{"formula": "monoclinic AuSnF", "sg": "C2, #5", "xc": "r2SCAN", "ε_1 at 633 nm": 0.13, "ε_2 at 633 nm": 17}
{"formula": "CaRhF6", "sg": "R-3", "xc": "r2SCAN", "magnetic moment at the Rh site [μ_B]": 0.59, "magnetic moment at the F site [μ_B]": 0.04}
{"formula": "monoclinic CaYCuSe3", "sg": "P21/m, #11", "xc": "r2SCAN", "density-of-states mass of conduction electrons [m₀]": 1.2, "effective density of states at the conduction band edge at 300 K [cm⁻³]": 3.2e+19, "ΔE to next CB [eV]": 0.50, "hole effective mass [m₀]": 1.1, "valence-band density-of-states effective mass [m₀]": 3.6, "effective density of states in the valence band at 300 K [cm⁻³]": 1.7e+20}
{"formula": "monoclinic Fe4(PO4)3", "sg": "Cc, #9", "xc": "r²SCAN+U", "density-of-states mass of conduction electrons [m₀]": 22, "effective density of states at the conduction band edge at 300 K [cm⁻³]": 2.6e+21, "spacing of the two lowest conduction bands in the spin channel of the CBM [eV]": 0.00, "valence-band density-of-states effective mass [m₀]": 18, "effective density of states in the valence band at 300 K [cm⁻³]": 1.9e+21, "energy separation to the next valence band of the same spin [eV]": 0.00}
{"formula": "hexagonal NiGa2Al6", "sg": "P-62m, #189", "xc": "r2SCAN", "per-atom electron population of the occupied Al(3p) states": 2.0, "occupied Al 3p band center relative to the Fermi level [eV]": -4.38}
{"formula": "PdAsTe4", "sg": "P2/m", "xc": "r²SCAN+rVV10", "ρ × λ (worst axis) [×10⁻¹⁶ Ω m²]": 25.4}
{"formula": "tetragonal Na2SrGdF8", "sg": "I-4m2, #119", "xc": "HSE06", "calculated E_g (one spin channel) [eV]": 9.48}
{"formula": "Ag14InSb", "sg": "Amm2", "xc": "r2SCAN", "formation energy from the elements [eV atom⁻¹]": 0.03}
{"formula": "Fr3RbTe2O8", "sg": "P-3m1", "xc": "HSE06", "calculated energy band gap [eV]": 4.71}
{"formula": "HfTiS6", "sg": "Pm", "xc": "r²SCAN+rVV10", "bulk/shear modulus ratio": 1.60, "longitudinal elastic wave velocity (v_l) [km s⁻¹]": 4.28, "transverse elastic wave velocity v_t [km s⁻¹]": 2.50, "average elastic wave velocity v_m [km s⁻¹]": 2.77, "θ_D [K]": 306, "glass limit of κ_lat [W/m·K]": 0.71}
{"formula": "trigonal TlCaLaCl6", "sg": "P-31c, #163", "xc": "r²SCAN+rVV10 shifted to the HSE06 gap", "photon energy hν at the 1 per micron onset of direct absorption [eV]": 5.66, "calculated excess of the optical onset over the energy gap [eV]": 0.36, "photon energy hν at the 10 per micron onset of direct absorption [eV]": 5.91, "coefficient of direct absorption for 589 nm light [per μm]": 0.00, "ideal solar cell efficiency for a 0.5 μm thick absorber with direct absorption only [%]": 0.0}
{"formula": "triclinic MgV3(SO4)6", "sg": "P1, #1", "xc": "r²SCAN+U", "effective density of states in the valence band at 300 K [cm⁻³]": 8.1e+20, "energy separation to the next valence band of the same spin [eV]": 0.01, "energy separation between the spin-up and spin-down valence-band maxima [eV]": 1.38}
{"formula": "monoclinic Ag2Rh3O8", "sg": "C2/m, #12", "xc": "r2SCAN", "average volume per atom [Å³ per atom]": 12.4}
{"formula": "orthorhombic LaMg4Al2", "sg": "Cmmm, #65", "xc": "r2SCAN", "L* value": 85, "a* value": 2, "colour coordinate b*": -2, "CIELAB chroma C*": 2}
{"formula": "tetragonal ZrTa2Nb3", "sg": "P4/mmm, #123", "xc": "r2SCAN", "density of electronic states at ε_F [per eV per atom]": 1.54}
{"formula": "tetragonal CaPt2InGe", "sg": "P4/nmm, #129", "xc": "r2SCAN", "elastic stiffness C11 [GPa]": 126, "elastic stiffness C12 [GPa]": 75.6, "elastic stiffness C13 [GPa]": 108, "elastic stiffness C33 [GPa]": 173, "elastic stiffness C44 [GPa]": 31.7, "elastic stiffness C66 [GPa]": 8.1}
{"formula": "tetragonal Ti2PdSn", "sg": "I4/mmm, #139", "xc": "r2SCAN", "ε_1 at 633 nm": 0.45, "ε_2 at 633 nm": 17}
{"formula": "tetragonal PtHg2", "sg": "P4/mmm, #123", "xc": "r2SCAN", "ρ × λ (worst axis) [×10⁻¹⁶ Ω m²]": 17.8}
{"formula": "tetragonal LaNi2Si2", "sg": "P4/nmm, #129", "xc": "r2SCAN", "ε_1 at 633 nm": 0.08, "ε_2 at 633 nm": 13}
{"formula": "monoclinic KNaCuBr3", "sg": "P21/m, #11", "xc": "r²SCAN+rVV10 shifted to the HSE06 gap", "n at 589 nm along the indicatrix axis 5° from the crystallographic c axis": 1.76, "principal refractive index at 589 nm (axis close to the bc-plane normal)": 1.77, "index of refraction for b-polarized light (589 nm)": 1.79}
{"formula": "tetragonal VAgAl", "sg": "P4/nmm, #129", "xc": "r2SCAN", "shortest V–V bond length [Å]": 2.47, "first-neighbor distance r(V–Al) [Å]": 2.68, "first-neighbor distance r(Ag–Al) [Å]": 2.71}
{"formula": "monoclinic K2AgNpCl8", "sg": "P2/m, #10", "xc": "r²SCAN+U", "average volume per atom [Å³ per atom]": 31.2}
{"formula": "trigonal CsCaNpCl6", "sg": "P-31c, #163", "xc": "r²SCAN+rVV10 shifted to the HSE06 gap", "long-wavelength refractive index": 1.59, "optical permittivity ε_opt": 2.54, "real part of the complex refractive index at 589 nm": 1.61, "long-wavelength Δn": 0.023, "Δn at 589 nm": 0.026, "Abbe number V_d": 45}
{"formula": "orthorhombic SrCaZnBi2", "sg": "Cmc21, #36", "xc": "r²SCAN+rVV10", "bulk/shear modulus ratio": 1.54, "longitudinal elastic wave velocity (v_l) [km s⁻¹]": 3.27, "transverse elastic wave velocity v_t [km s⁻¹]": 1.93, "average elastic wave velocity v_m [km s⁻¹]": 2.14, "θ_D [K]": 203, "glass limit of κ_lat [W/m·K]": 0.40}
{"formula": "tetragonal RhIrGaAl", "sg": "P4mm, #99", "xc": "r2SCAN", "mean Bader charge on rhodium atoms [e]": -1.31, "mean Bader charge on iridium atoms [e]": -1.67, "mean Bader charge on gallium atoms [e]": 0.77, "mean Bader charge on aluminum atoms [e]": 2.20}
{"formula": "trigonal TlHgCrF6", "sg": "P312, #149", "xc": "r²SCAN+U shifted to the HSE06 gap", "ordinary index n_o at 589 nm (E ⊥ c)": 1.68, "refractive index along the c axis at 589 nm": 1.63}
{"formula": "tetragonal CaLa2Sn9", "sg": "P4/mmm, #123", "xc": "r2SCAN", "absorption cross section per particle volume (C_abs/V) for a small sphere immersed in water, 400 to 700 nm [μm²/μm³]": 13, "absorption cross section per particle volume (C_abs/V) for a small sphere immersed in water, 700 to 1350 nm [μm²/μm³]": 2.3}
{"formula": "monoclinic Cs3CmF6", "sg": "P21/c, #14", "xc": "r2SCAN", "mean Bader charge on cesium atoms [e]": 0.92, "mean net atomic charge of curium from Bader analysis [e]": 2.27, "mean Bader charge on fluorine atoms [e]": -0.84}
{"formula": "CaRhZn", "sg": "Pnma", "xc": "r2SCAN", "interband imaginary permittivity ε″ at 0.5 eV": 46, "interband imaginary permittivity ε″ at 0.75 eV": 34, "interband imaginary permittivity ε″ at 1 eV": 29, "interband imaginary permittivity ε″ at 1.25 eV": 26, "interband imaginary permittivity ε″ at 1.5 eV": 23, "interband imaginary permittivity ε″ at 2 eV": 17}
{"formula": "triclinic Li2PaMoO6", "sg": "P-1, #2", "xc": "r2SCAN", "effective density of states in the valence band at 300 K [cm⁻³]": 1.5e+20, "energy separation to the next valence band of the same spin [eV]": 2.38, "energy separation between the spin-up and spin-down valence-band maxima [eV]": 2.41}
{"formula": "rhombohedral RhPd2Ag", "sg": "R-3m, #166", "xc": "r2SCAN", "interband imaginary permittivity ε″ at 0.5 eV": 92, "interband imaginary permittivity ε″ at 0.75 eV": 71, "interband imaginary permittivity ε″ at 1 eV": 44, "interband imaginary permittivity ε″ at 1.25 eV": 30, "interband imaginary permittivity ε″ at 1.5 eV": 25, "interband imaginary permittivity ε″ at 2 eV": 20}
{"formula": "triclinic C13H10ClN3O3", "sg": "P-1, #2", "xc": "HSE06", "calculated energy band gap [eV]": 3.74}